Calculated properties

K2Zn2Si8O19(001) surface (C2), top layer a half layer of O, then O and SiO, from the bulk band edges by HSE06 -> electron affinity χ 2.18 eV
AgAlTeS(110) surface (Cc), top layer S, then Al, from the bulk band edges by HSE06 -> electron affinity χ 3.74 eV
BaAs2 (Pc), (001) surface, ending in As over As and BaAs, from the bulk band edges by r²SCAN+rVV10 -> electron affinity χ 3.25 eV
BeBr2 (Ibam), (010) surface, ending in Br over Be, from the bulk band edges by HSE06 -> electron affinity χ 1.28 eV
Mg5Se4S(010) surface (Immm), top layer Mg5Se4S, then Mg5Se4S, from the bulk band edges by r2SCAN -> electron affinity χ 2.68 eV
In4Se3S(010) surface (Pmn21), top layer 2 In, then 2 Se, from the bulk band edges by r²SCAN+rVV10 -> electron affinity χ 4.24 eV
Ag2Al2TeS3(110) surface (C2), top layer Ag, then S, from the bulk band edges by r2SCAN -> electron affinity χ 3.66 eV
KBaAsO4 (Pnma), (100) surface, ending in K over O, 2 O, As and BaO, from the bulk band edges by HSE06 -> electron affinity χ 1.08 eV
Y4Zr3O12(001) surface (P-1), top layer 2 O, then Zr, from the bulk band edges by HSE06 -> electron affinity χ 1.84 eV
KTe3O6F(01-12) surface (R-3), top layer Te, then O, from the bulk band edges by HSE06 -> electron affinity χ 2.76 eV
indium tellurate(11-20) surface (P321), top layer In, then 4 O, from the bulk band edges by r2SCAN -> electron affinity χ 4.90 eV
Cs3CdCl5(100) surface (I4/mcm), top layer Cs (out of CsCl2), then 2 Cl (out of CsCl2) and CsCdCl, from the bulk band edges by HSE06 -> electron affinity χ 0.18 eV